We ran scalar-relativistic r²SCAN on a free pair of neutral potassium and iodine atoms (for the lowest state found, signed by the polarity of the iodine end) and found that its electric dipole moment at an internuclear distance of 1.2 Å is -0.38 D, its electric dipole moment at an internuclear distance of 1.3 Å is -0.67 D, its electric dipole moment at an internuclear distance of 1.4 Å is -0.13 D, its electric dipole moment at an internuclear distance of 1.5 Å is -0.59 D, its electric dipole moment at an internuclear distance of 1.6 Å is -1.55 D and its electric dipole moment at an internuclear distance of 1.8 Å is -4.35 D.